alpha-V2O5, (010) facet, slab thickness = 17.5 Å; PW91; E_vac − E_CBM 5.40 eV; vs lab value: V2O5 (Pmmn): electron affinity = 6.46 eV
Sc2Co2SnSi [Fmm2]; PBE (remark: doubtful: the cell and its end members may not have kept one structure); enthalpy of mixing ΔH_mix from the Fmmm end members ScCoSn and ScCoSi 41.54 meV/atom
alpha-Ga2O3, (0001) facet, slab thickness = 4.5 Å; PBE0@PBE; E_vac − E_CBM 2.93 eV; vs lab value: Ga2O3 (C2/m): electron affinity = 4 eV (approximate)
Na3BSeS2 [C2/c]; PET-OMat-S (machine-learned potential); polycrystalline shear modulus in the Voigt-Reuss-Hill approximation 10.70 GPa; polycrystalline Young's modulus (Hill) 26.19 GPa; maximum zone-centre vibrational frequency of the computational cell 806.3 cm⁻¹; enthalpy of mixing ΔH_mix from the C2/c end members Na3BS3 and Na3BSe3 0.856 meV/atom; ν_VRH 0.223; isotropic aggregate VP 3.585 km s⁻¹